{"compound": "aminated (001) surface of monoclinic HfO2 with 3.8 bridging NH2 and 3.8 bridging OH groups per nm²", "system": "surface O atom (bonded to 2 Hf, and to Hf of the adsorbate; 0.2 Å below the adsorbate-free surface's top heavy atom) beside reacted Hf(NMe2)4 (turned into C8H25HfN4 (with H from the slab, on N and O)), adsorbate coverage of 0.95 per nm²", "method": "PBEsol ΔSCF on r2SCAN+rVV10 geometries", "remark": "its lab check passed, but had no case like this; the surface is metastable, as it has a lower form; other products may be lower", "O 1s core-level binding energy (CLBE, from the surface's pre-adsorption vacuum level, aligned to one measured peak) [eV]": 534.33, "O 1s relative binding energy (substrate line set to zero) [eV]": -0.49}
{"compound": "silanol-terminated SiO2 (α-cristobalite, (101) face) with 4.9 single ≡Si–OH sites per nm²", "system": "surface O atom (bonded to H and Si, and to Al of the adsorbate; 0.1 Å below the adsorbate-free surface's top heavy atom) beside the adsorbed product of the step O-AlEt2* + O3 → O-AlEt(OOOEt)* (earlier: AlEt3 monomer binds at O-H and loses Et as C2H6), adsorbate coverage of 0.61 per nm²", "method": "HSE06 ΔSCF on r2SCAN+rVV10 geometries", "remark": "its lab check passed, but had no case like this; the product may have lower forms", "O 1s core-level binding energy (CLBE, from the surface's pre-adsorption vacuum level, aligned to one measured peak) [eV]": 539.92, "O 1s relative binding energy (substrate line set to zero) [eV]": 1.97}